Task: estimate the DFT (r2SCAN) result for La2AgGa (P4/mmm, No. 123).
Answer: d ln M/d ln V -2.06 and bulk modulus (K) 53.7 GPa

Q: What does DFT (r2SCAN) give for Mn3Co4Ge (I4/mmm, No. 139)?
A: The d ln M/d ln V is 0.31 and the bulk modulus (K) is 206 GPa.

Q: What does DFT (r2SCAN) give for NiPt (Cm, No. 8)?
A: The d ln M/d ln V is 0.87 and the bulk modulus (K) is 215 GPa.

Task: estimate the DFT (r2SCAN) result for MnNb2Te4 (C2/m, No. 12).
Answer: d ln M/d ln V 0.20 and bulk modulus (K) 59.0 GPa

Q: What does DFT (r2SCAN) give for Pr3RuO7 (Amm2, No. 38) (remark: 4f moments left out)?
A: The d ln M/d ln V is 0.04 and the bulk modulus (K) is 91.3 GPa.

Task: estimate the DFT (r2SCAN) result for Ti5TaPt2 (P-4m2).
Answer: d ln M/d ln V 1.90 and bulk modulus (K) 179 GPa

Q: What does DFT (r2SCAN) give for Co2ZnAl3 (P4/mmm, No. 123)?
A: The d ln M/d ln V is 1.43 and the bulk modulus (K) is 139 GPa.

Task: estimate the DFT (r2SCAN) result for EuCu2Sb2 (P4/nmm).
Answer: d ln M/d ln V 0.02 and bulk modulus (K) 71.7 GPa

Task: estimate the DFT (r2SCAN) result for YTiGe (P4/nmm, No. 129).
Answer: d ln M/d ln V 0.41 and bulk modulus (K) 91.8 GPa

Task: estimate the DFT (r2SCAN) result for Zr2FeAu (P4/mmm, No. 123).
Answer: d ln M/d ln V 1.86 and bulk modulus (K) 130 GPa

Q: What does DFT (r2SCAN) give for HfNiIrGa (F-43m)?
A: The d ln M/d ln V is 1.13 and the bulk modulus (K) is 201 GPa.

Q: What does DFT (r2SCAN) give for ScCo2In (Pmma, No. 51)?
A: The d ln M/d ln V is 0.55 and the bulk modulus (K) is 105 GPa.

Q: What does DFT (r2SCAN) give for Fe7Ni2 (P-3m1)?
A: The d ln M/d ln V is 0.43 and the bulk modulus (K) is 187 GPa.

Q: What does DFT (r2SCAN) give for CaY12Ni6 (Im-3, No. 204)?
A: The d ln M/d ln V is -1.40 and the bulk modulus (K) is 48.3 GPa.

Q: What does DFT (r2SCAN) give for Ti10VBi5 (I422, No. 97)?
A: The d ln M/d ln V is 5.80 and the bulk modulus (K) is 94.2 GPa.

Task: estimate the DFT (r2SCAN) result for Ni2RhPt (I-4m2).
Answer: d ln M/d ln V 0.69 and bulk modulus (K) 235 GPa

Task: estimate the DFT (r2SCAN) result for TiFe6Ge (P4/mmm).
Answer: d ln M/d ln V 0.96 and bulk modulus (K) 145 GPa

Task: estimate the DFT (r2SCAN) result for CaNi5Cu7 (Imm2, No. 44).
Answer: d ln M/d ln V 9.96 and bulk modulus (K) 145 GPa

Task: estimate the DFT (r2SCAN) result for TiCoZnAl (F-43m).
Answer: d ln M/d ln V 4.84 and bulk modulus (K) 139 GPa

Task: estimate the DFT (r2SCAN) result for Mn4Co3Pt (Pmmm, No. 47).
Answer: d ln M/d ln V 0.26 and bulk modulus (K) 193 GPa

Task: estimate the r2SCAN+rVV10 result for MnTa2Se6 (C2/m).
Answer: d ln M/d ln V 1.42 and bulk modulus (K) 31.9 GPa

Task: estimate the DFT (r2SCAN) result for Ni2IrInB (P4/mmm, No. 123).
Answer: d ln M/d ln V 9.76 and bulk modulus (K) 198 GPa

Task: estimate the DFT (r2SCAN) result for NiRhPdGa (F-43m).
Answer: d ln M/d ln V 0.98 and bulk modulus (K) 201 GPa

Task: estimate the DFT (r2SCAN) result for MgCrRh4Ga2 (P4/mmm).
Answer: d ln M/d ln V 0.96 and bulk modulus (K) 190 GPa

Task: estimate the DFT (r2SCAN) result for Sc2Cr2Si2C (C2/m, No. 12).
Answer: d ln M/d ln V 6.26 and bulk modulus (K) 108 GPa

Task: estimate the DFT (r2SCAN) result for AgCrTaS4 (Imma).
Answer: d ln M/d ln V 1.39 and bulk modulus (K) 82.6 GPa

Measurements on TaSe2 (phase not stated) find a bulk modulus of 44 GPa.
Task: estimate the r2SCAN+rVV10 result for 6R-TaSe2 (R3m).
Answer: d ln M/d ln V 1.33 and bulk modulus (K) 37.0 GPa

Task: estimate the r2SCAN+rVV10 result for Ba3O (Cmme, No. 67).
Answer: d ln M/d ln V -0.15 and bulk modulus (K) 9.0 GPa

Task: estimate the r2SCAN+rVV10 result for YCl (R-3m).
Answer: d ln M/d ln V -0.04 and bulk modulus (K) 26.8 GPa

Q: What does DFT (r2SCAN) give for Sc3CuZn (Cmcm, No. 63)?
A: The d ln M/d ln V is -0.29 and the bulk modulus (K) is 77.5 GPa.

Q: What does DFT (r2SCAN) give for Er3Co11B4 (P6/mmm, No. 191) (remark: 4f moments left out)?
A: The d ln M/d ln V is 1.30 and the bulk modulus (K) is 185 GPa.

Task: estimate the DFT (r2SCAN) result for Hf4Fe3Ir (Pmmm, No. 47).
Answer: d ln M/d ln V 2.35 and bulk modulus (K) 172 GPa